Computed values

gas-phase DEA pathway from Ga(SiCl3)Cl2 to the fragment anion SiCl3⁻ and its neutral counterpart GaCl2 / r²SCAN-D4//ωB97X-D3(BJ) (remark: not checked against measurements) / thermodynamic threshold (T = 0 K) -0.04 eV
SiCl2(a) → SiCl(a) + Cl(a) on the Ru(0001) surface with a preadsorbed silicon density of 15.7 atoms/nm², A = 1.02 nm² / harmonic transition-state theory on rev-vdW-DF2 (remark: this method missed its lab check on clean surfaces' barriers; the layer is metastable) / lg(k_fwd/s⁻¹) at 200 °C 9.3 / lg(k_fwd/s⁻¹) at 300 °C 9.8 / lg(k_fwd/s⁻¹) at 400 °C 10.2 / 300 °C reverse rate constant per site at unit coverages, log10(k/s⁻¹) 8.6 / common logarithm of the reaction probability per molecule striking the surface from the gas at 300 °C 0.0
Hacac/Mo(111) adsorption system, Hacac: acetylacetone (enol) / detailed balance with unit sticking on r²SCAN+rVV10//rev-vdW-DF2 (remark: the same calculation in rev-vdW-DF2 missed its lab check on binding energies) / common logarithm of the desorption rate coefficient k_des in s⁻¹ at 200 °C -11.6 / common logarithm of the desorption rate coefficient k_des in s⁻¹ at 300 °C -6.3 / common logarithm of the desorption rate coefficient k_des in s⁻¹ at 400 °C -2.5
SiMe3Cl adsorbed on a free monolayer of WSe2, 0.66 intact molecules per nm² / RPBE-D3//r²SCAN+rVV10 (remark: not checked against measurements) / E_ads (negative for stable adsorption) -0.46 eV
gas-phase dissociation CH2=CMeCOOMe → CH3C(CH2)CO2 + CH3, parent molecule: methyl methacrylate / B2GP-PLYP-D3(BJ)//ωB97X-D3(BJ) (remark: not checked against measurements) / energy required to break the bond at T = 0 K 3.60 eV
InGaZnO4 (space group R3m) doped with 3.1×10²¹ cm⁻³ Hf on 25% of the In sites, crystal with separate Ga and Zn layers, neutral dopants in a periodic supercell, undoped r2SCAN lattice parameters, without SOC / DFT (r2SCAN) (remark: not checked against measurements) / calculated energy gap of the pure host crystal 1.748 eV
non-crystalline In–Ga–Zn oxide with [In]:[Ga]:[Zn] = 1:3:2, O atom (neighbours Ga at 1.83 Å (which has 4 O), Ga at 1.84 Å (4 O), Zn at 2.08 Å (5 O); 2.86 Å from the defect) at an O vacancy holding one H (charge -1; as H on metal; the missing O was bonded to 1 In and 2 Ga; nearest metals Ga at 1.8 Å, Ga at 2.0 Å, Ga at 2.8 Å, In at 3.0 Å and Zn at 3.3 Å) / DFT (r2SCAN) (remark: not checked against measurements; a learned potential made the glass; metals trap two of the electrons, and in HSE06 such forms are almost never as stable as charge +1; includes a lasting rearrangement of the glass; without the cell's charged background, about 0.2 eV higher per unit of positive charge; with the core hole its sign may differ) / initial-state O 1s core-level binding energy shift relative to the O average in the defect-free film -0.59 eV / initial-state ΔBE(O 1s) vs. the same atom without the defect -0.73 eV
gaseous InHCl, name: chlorohydridoindium / ωB97X-D3(BJ) / Hirshfeld charge on In 0.42 e / Hirshfeld charge on H -0.11 e / Hirshfeld charge on Cl -0.31 e / In Hirshfeld spin population 0.70 / H Hirshfeld spin population 0.20 / Cl Hirshfeld spin population 0.10
Gd-doped rocksalt Al0.67Sc0.33N with 2.08% of the cation sites substituted, fully relaxed, single Al31Sc16GdN48 SQS / DFT-PBEsol (remark: not checked against measurements) / cell parameter a 4.237 Å
rutile TiO2 [P42/mnm], B on Ti's site / hybrid DFT (HSE06) (remark: the host's gap is unsure; not checked against measurements) / (2+/3+) CTL above the VBM 0.95 eV / (2+/3+) CTL below the CBM 2.46 eV / (1-/2+) CTL above the VBM 0.96 eV / (1-/2+) CTL below the CBM 2.45 eV
freestanding (001)-oriented antipolar Pbca ZrO2 thin film with a thickness of 6 cation layers, clean slab, indexed to a 10.1 × 5.3 × 5.1 Å bulk cell / r²SCAN+rVV10 (remark: not checked against measurements) / avg. cation Bader charge, cation layer no. 1 from surface, avg. of both faces 2.59 e / avg. cation Bader charge, cation layer no. 2 from surface, avg. of both faces 2.67 e / avg. cation Bader charge, cation layer no. 3 from surface, avg. of both faces 2.68 e
hydroxylated α-quartz SiO2(0001) with 9.7 geminal silanols per nm², etch step (*O)2SiF(OH) + H2O(g) → (*O)SiF(OH)2 + *OH (H2O breaking the Si-O back bond), cell area 1.44 nm² / transition-state theory on ωB97M-V//r²SCAN+rVV10 (remark: r2SCAN+rVV10 missed its lab check on barriers; a higher saddle may lie on the way) / log10 of the reaction rate per free site (s⁻¹) from the gas at 1 Torr and 25 °C -16.5 / log10 of the reaction rate per free site (s⁻¹) from the gas at 1 Torr and 250 °C -8.7 / log10 of the reaction rate per free site (s⁻¹) from the gas at 1 Torr and 600 °C -4.3 / log10 k (k in s⁻¹) at 25 °C, starting from the adsorbed state -13.8 / log10 k (k in s⁻¹) at 250 °C, starting from the adsorbed state -2.9 / log10 k (k in s⁻¹) at 600 °C, starting from the adsorbed state 3.0
bare W(110) versus amorphous Si3N4 with 4.3 NH2 and 4.3 NH per nm², initial uptake of Mo(CO)6 after the inhibitor benzaldehyde (100 Pa; a full layer wherever it stays), precursor at 10 Pa / transition-state theory on optB88-vdW//r²SCAN+rVV10 (no better than guessing on published processes) (remark: r2SCAN+rVV10 missed its lab check on sticking probabilities; first steps on ideal surfaces, not a film's selectivity; one patch of a glass that a learned potential made; the slab has a lower form; this approach missed its lab check on selectivity; uptake on W(110) is rough) / log10(R_W(110)/R_Si3N4) for uptake at 150 °C 2.0 / log10(R_W(110)/R_Si3N4) for uptake at 250 °C 1.2 / log10(R_W(110)/R_Si3N4) for uptake at 350 °C 0.4
OSG (SiCOH) with one methyl group per three Si atoms (modeled as Si30C10O55H30), one H2O molecule / transition-state theory on PBE0-D3(BJ) on r²SCAN+rVV10 geometries (remark: not checked against measurements; the glass is a bond-switching model; may hold only below about 10^4 Pa; uncertain by an order of magnitude or more; a real film may be far more permeable; in some cells one of the path's saddles is unconfirmed, so the barrier may be too low, or a lower path may be missing) / base-10 logarithm of the dilute-gas permeability P in mol/(m s Pa) at 25 °C, median across 5 cells -17.5
beta-Ga2O3, W_Ga defect, charge +2, spin 1/2, on the Ga site with 6 O at a mean 2.00 Å, about Cs symmetry, nucleus: W with 6 O at 1.91 to 2.07 Å, part of the defect and with the most spin / PBEsol on HSE06 geometries (remark: transition-metal guests' couplings missed their lab check; the orbital term is left out, and may be large; the isotropic part lacks core polarization) / dipolar hyperfine constant T(¹⁸³W) (A∥ = A_iso + 2T) -33.9 MHz
gaseous octafluorocyclobutane (C4F8), C atom (bonded to 2 F and 2 C; one of 4 alike), free molecule / HSE06 ΔSCF on r²SCAN+rVV10 geometries / C 1s binding energy (referenced to the vacuum level, calibrated to one measured line) 297.34 eV / C 1s core-level shift with respect to C bound to 4 H atoms in gaseous CH4 6.50 eV
non-crystalline In–Ga–Zn oxide with [In]:[Ga]:[Zn] = 10:1:1, O atom (bonded to 2 In and 1 Ga; 3.10 Å from the defect) at an O vacancy holding one H (charge +1; as H on metal; the missing O was bonded to 3 In; nearest metals In at 1.8 Å, In at 2.2 Å, In at 2.3 Å, In at 3.2 Å and In at 3.6 Å) / DFT (r2SCAN) (remark: not checked against measurements; a learned potential made the glass; without the cell's charged background, about 0.2 eV higher per unit of positive charge; with the core hole its sign may differ) / initial-state O 1s core-level binding energy shift relative to the O average in the defect-free film 0.24 eV / initial-state ΔBE(O 1s) vs. the same atom without the defect 0.09 eV
isolated Br⁰–Kr⁰ atom pair, energy: CM frame, scattering: classical, potential: repulsive part, state: lowest found / scalar-relativistic ωB97M-V (remark: not checked against measurements) / momentum-transfer cross section at 100 eV 4.77 Å² / momentum-transfer cross section at 300 eV 2.84 Å² / momentum-transfer cross section at 1000 eV 1.48 Å² / momentum-transfer cross section at 3000 eV 0.776 Å²
the aqueous oxidation of the Si-Ge bond of Si(SiH3)2(OH)-GeH3 (a cluster model of SiGe) by HO2⁻, 3 further explicit waters, etchant at 1 mol/L, multistep oxidation / LC-ωPBE-D3(BJ)/SMD//B3LYP-D4 (remark: this method missed its lab check; in ωB97M-V/SMD it lies below a neighboring minimum, so is no barrier from that side) / Gibbs free energy of the first transition state (Si-O bond formation) relative to the separated reactants at 25 °C 26.3 kJ/mol
a-HfO2 (6.7 OH/nm²), tetrakis(dimethylamido)hafnium adsorbed on a full inhibitor layer of bis(dimethylamino)dimethylsilane (bound by SiMe2(NMe2)2 + H* → SiC4H12N* + C2H7N; 1.7 per nm²), less one molecule per cell,, supercell area of 1.19 nm² / ωB97M-V//r²SCAN+rVV10 (remark: not checked against measurements; one patch of a glass that a learned potential made) / adsorption energy of the intact molecule, negative when bound -1.49 eV
Si [Fd-3m, no. 227], interstitial gold atom at an extrinsic-type stacking fault lying in the (111) plane, charge state +1 / r²SCAN (VASP) (remark: not checked against measurements) / ΔE_seg (most stable site in or adjacent to the fault, < 0 if bound) -0.153 eV
the reaction Mo(C6H6)(NH3)* → Mo(C6H6)* + NH3* on Mo/N-terminated β-Mo2N(001) / r²SCAN+rVV10//rev-vdW-DF2 (remark: the same calculation in rev-vdW-DF2 missed its lab check; close to its periodic image, so may depend on the cell's size) / E_TS − E_IS, with the adsorbed reactant as initial state 0.73 eV
titanium ad-atom on a free-standing GaSe sheet one layer thick / r²SCAN+rVV10 (remark: the same atoms are lower as another defect; not checked against measurements) / binding energy of the free neutral atom to the sheet (positive if bound) 2.69 eV
4H-SiC [P63mc, no. 186], Re_Si defect, site 2b, first coordination shell 4 × C, average site–C distance 1.89 Å / DD-RSH-CAM / FWHM at 300 K of the luminescence from hole capture by a centre of charge 0 0.36 eV